DFT results

In₄Mn₄Nb₃Ta₅ (I4mm, #107); MACE-MPA-0 (machine-learned potential); polycrystalline transverse sound velocity 1.764 km s⁻¹; elastic-constant Debye temperature TD 230.0 K